Simulation summary

Ta(CH3O)(NH2)* → Ta(CH3O)* + NH2* on the N-terminated ε-TaN(10-11) surface was studied in rev-vdW-DF2, where its tantalum-nitrogen distance in the activated complex (bond being broken) equals 3.16 Å, its magnitude of the TS imaginary frequency with the slab atoms held fixed equals 124 cm-1, its net adsorbate charge at the transition state from Bader analysis equals 0.36 e and its zero-point energy contribution to the forward activation barrier equals -0.03 eV.